DFT-r2SCAN predicts that a neutral H interstitial defect in tetragonal MgIn4Ga4 in I4/mmm (27-site supercell, all Δμ = 0 relative to the elemental phases) (remark: doubtful) has a formation enthalpy of 1.24 eV.
r²SCAN+SOC gives W incorporated on the Nb sublattice in tetragonal Zr4NbAu3 in P4/mmm (1/4 substitution) a density of states within about 0.4 eV of the Fermi energy of 1.047 states/eV per atom.